YMg3 [P63/mmc], on the lattice of YAl3 by HSE06 => computed band gap 0.00 eV
Heusler MnPd2In, at a pressure of 5 GPa by TPSS => computed band gap 0.00 eV